We ran r²SCAN+rVV10 on a Se_O center in F2FeO2Sb in No. 15 (1 in 12) and found that its net spin magnetisation per cell is 0.000 Bohr magnetons and its largest atomic spin magnetic moment is 4.088 Bohr magnetons.

We ran rev-vdW-DF2 on the (11-20) surface of BaAuSn in P63/mmc (7.0 Å film) and found that its WF is 3.53 eV.

When a (101) film of GaRuSr (about 8 Å thick (on the ordered crystal's own axes), with Ge for the outermost Ga) is calculated with DFT (PBEsol), the WF is 3.72 eV.

We ran HSEsol on Eu2O5Ti2 in No. 123 and found that its net magnetization is 1.57 Bohr magnetons per atom.

When Br6CuLiRu in No. 146 is calculated with rev-vdW-DF2, the V/N is 24.0 Å3/atom.

We ran r²SCAN+D3(BJ) on YSc2Ti3Pt3 in Amm2 and found that its heat of formation is -0.92 eV/atom.

When the (11-20) LuNaSe2 surface in No. 166 (8.0 Å film) is calculated with PET-OMAD-S (machine-learned potential), the surface formation energy is 0.62 J m-2.

When a Pd_Pt center in CaGa6Pt in No. 123 (1 in 4) is calculated with r²SCAN+SOC, the DOS within ~0.4 eV of EF is 0.267 states/eV per atom.

When AlN2Sc in No. 10 is calculated with DFT (r2SCAN), the a-axis length is 5.262 Å, the unit-cell parameter b is 3.034 Å and the c-axis lattice parameter is 7.436 Å.

We ran SCAN on a neutral V_S center in La3SSb2 in No. 164 (24-atom cell, from the pure elements) (remark: doubtful: it includes the strain energy of another functional's geometry) and found that its E_f is 5.28 eV.

When the (100) Ge2Sn surface in No. 119 (4.2 Å film, hydrogen-capped) is calculated with hybrid DFT (HSE06), the calculated lowest direct band-gap energy E_dir is 1.742 eV.

We ran hybrid DFT (HSE06) on a (110) film of Cu4Ni (about 8 Å thick ({210} on the underlying cubic axes), with Ir for the outermost Cu) (remark: doubtful) and found that its WF is 4.71 eV.

We ran DFT (r2SCAN) on In6N2P3Sb in No. 6 and found that its DOS within ~0.4 eV of EF is 0.085 states/eV per atom.

We ran DFT (r2SCAN) on a neutral Cu vacancy in Cu2ZnAlTe4 in I-42m (32-atom cell) and found that its DOS within ~0.4 eV of EF is 0.527 states/eV per atom.

We ran r²SCAN+SOC on Ir substituting for Ru in Ti4RuAlN2 in P-6m2 (1 in 4) and found that its DOS within ~0.4 eV of EF is 0.521 states/eV per atom.

When a neutral He_i center in Cu6MoO8 in No. 200 (30-atom cell) is calculated with DFT (PBEsol), the DOS within ~0.4 eV of EF is 0.539 states/eV per atom, the spin polarisation of the electronic states near the Fermi level is 23.18 %, the net spin magnetisation per cell is 3.565 Bohr magnetons and the largest atomic spin magnetic moment is 1.164 Bohr magnetons.

We ran Stillinger-Weber (force field) on Cd5Hg2Se2Te8Zn3 in No. 6 and found that its transverse sound velocity vt of the polycrystalline aggregate is 1.803 km s⁻¹ and its ΘD (elastic) is 191.6 K.

When a sheet of Sb2SeTe2 in No. 2 (2 layers) is calculated with MS1, the ionization potential is 4.95 eV.

We ran TASK on the (11-20) BeTe3Zn2 surface in No. 156 (6.3 Å film) and found that its ionization potential is 5.56 eV.

When IrSn in No. 164 is calculated with hybrid DFT (HSE06), the DOS within ~0.4 eV of EF is 0.305 states/eV per atom.

We ran DFT (PBEsol) on the (110) fergusonite lutetium orthoniobate surface (14.0 Å film) and found that its surface formation energy is 1.14 J m-2.

We ran MS1 on the (100) surface of TeO2 in Ima2 (10.4 Å film) (remark: doubtful: the cells may differ in a second way, such as a distortion that only some of them made, so their differences needn't come from the stated change) and found that its CBM depth below vacuum is 4.14 eV.

We ran DFT (PBEsol) on BiGaIn6 in No. 123 (remark: doubtful: the k-mesh, or the interpolation on it, may be too coarse) and found that its a-axis length is 4.867 Å and its c-axis lattice parameter is 8.609 Å.

We ran DFT (r2SCAN) on the (110) surface of Ca5Mg4Y in P4/mmm (10.9 Å film) and found that its mean NN distance is 3.309 Å, its slab thickness d between the centres of the outermost atoms is 9.081 Å and its smallest interatomic separation is 3.243 Å.